compound & space group & method & remark & magnetic moment [μB per atom] \\
\hline
Ni$_2$ZnSi & No. 225 & DFT-r2SCAN & - & 0.00 \\
TaBeB & I41md & DFT-r2SCAN & - & 0.00 \\
AlB2-type NbB2 & P6/mmm & r2SCAN+rVV10 & - & 0.00 \\
Li$_3$Cu$_3$N$_2$ & No. 155 & DFT-r2SCAN & - & 0.00 \\
Ti$_2$Te$_3$Se$_3$O$_{16}$ & No. 148 & DFT-HSE06 & - & 0.00 \\
Ra2TlN & Cmcm & r2SCAN+rVV10 & - & 0.00 \\
α-lanthanum disulfide & - & DFT-r2SCAN & - & 0.00 \\
Li$_3$Br$_2$Cl & No. 36 & r2SCAN+rVV10 & - & 0.00 \\
Yb$_2$Tl & No. 62 & DFT-r2SCAN & - & 0.00 \\
Ti$_2$Pd$_2$In & No. 127 & DFT-r2SCAN & - & 0.00 \\
LaPt$_2$B$_2$C (lanthanum platinum borocarbide) & No. 139 & DFT-r2SCAN & - & 0.00 \\
Rb$_2$CrCl$_6$ & No. 139 & r2SCAN+rVV10 & - & 0.00 \\
Mn$_3$Fe$_6$Al$_3$C$_2$ & No. 123 & DFT-r2SCAN & the magnetic order is undecided & 0.90 \\
TiO(SeO$_4$) & No. 15 & r2SCAN+rVV10 & - & 0.00 \\
CuSe (copper(II) selenide) & No. 205 & r2SCAN+rVV10 & - & 0.00 \\
SrCaI$_2$Br$_2$ & No. 12 & r2SCAN+rVV10 & - & 0.00 \\
NaGeTaO$_5$ & No. 15 & r2SCAN+rVV10 & - & 0.00 \\
Ba$_3$PbS$_4$ & No. 221 & r2SCAN+rVV10 & - & 0.00 \\
KSCl$_5$ & No. 5 & DFT-HSE06 & - & 0.00 \\
VBr$_2$ (vanadium(II) bromide) & No. 164 & r2SCAN+U+rVV10 & - & 0.00 \\
NaAuPb & No. 44 & DFT-r2SCAN & - & 0.00 \\
CrB-type ThRu & - & DFT-r2SCAN & - & 0.00 \\
TlPb$_2$BiTe$_4$ & No. 65 & r2SCAN+rVV10 & - & 0.00 \\
ZrGeO$_4$ (zirconium germanate) & No. 65 & DFT-r2SCAN & - & 0.00 \\
Tl2ZnF4 & I4/mmm & DFT-HSE06 & - & 0.00 \\
TlBaSe$_2$ & No. 121 & r2SCAN+rVV10 & - & 0.00 \\
TlSr2BiS4 & P2/c & r2SCAN+rVV10 & - & 0.00 \\
half-Heusler ScPtBi & - & r2SCAN+rVV10 & - & 0.00 \\
YCl$_2$ (yttrium dichloride) & No. 12 & r2SCAN+D4 & the magnetic order is undecided & 0.07 \\
ErCuP$_2$ & No. 62 & DFT-r2SCAN & 4f moments left out & 0.00 \\
KInTe$_2$ & No. 140 & r2SCAN+rVV10 & - & 0.00 \\
HfAl$_2$ & No. 227 & DFT-r2SCAN & - & 0.00 \\